compound, symmetry, case, method, computed energy band gap [eV], experiment
ordered Nb0.5Ta0.5W, P4mm, -, r2SCAN meta-GGA, 0.00, -
La2Bi, I4/mmm, "+2.25% biaxial strain in (001), no Poisson relaxation", DFT-LDA, 0.00, -
thallium arsenic selenide (Tl3AsSe3), R3m, at 2 GPa, HSE06@PBE, 0.78, Tl3AsSe3 (R3m) at ambient pressure: band gap = 1.3 eV
Sb2Sr2CaCu2O8, I4/mmm, -, LDA+U, 0.00, -
tungsten sulfide selenide (WSeS), -, "2D sheet, uniaxial Δa/a0 = +0.75%, with a the shortest lattice vector", HSE06@PBE, 2.13, -
Li6MnCl8, Fm-3m, -, DFT (PBE), 2.28, -
ordered Al0.75Ga0.25Sb, P-43m, at 3 GPa, B3LYP, 1.67, -
CaCdF4, P4/mmm, -, revPBE, 4.26, -